crystal & functional & remark & theoretical insulator gap [eV] \\
\hline
a-Sr0.8Hf0.2O1.2/4H-SiC gate stack & dielectric-dependent PBE0 & a learned potential made the glass & 4.815 \\
amorphous Zr0.6Hf0.4O1.22N0.52 on 4H-SiC & dielectric-dependent PBE0 & a learned potential made the glass & 3.941 \\
a-Zr0.9Er0.1O1.67N0.19/GaN gate stack & dielectric-dependent PBE0 & a learned potential made the glass; 4f levels left out & 4.597 \\
a-TiO2/Ge gate stack & dielectric-dependent PBE0 & a learned potential made the glass; this method failed its lab check & 4.660 \\
amorphous Ta0.9La0.1O1.46N0.63 on GaN & dielectric-dependent PBE0 & a learned potential made the glass & 3.974 \\
a-P0.6Sc0.4O2.1/GaN gate stack & dielectric-dependent PBE0 & a learned potential made the glass & 8.631 \\
a-GaO1.29N0.14/4H-SiC gate stack & dielectric-dependent PBE0 & a learned potential made the glass & 4.289 \\
a-P0.6Ga0.4O2.1/4H-SiC gate stack & dielectric-dependent PBE0 & a learned potential made the glass & 8.310 \\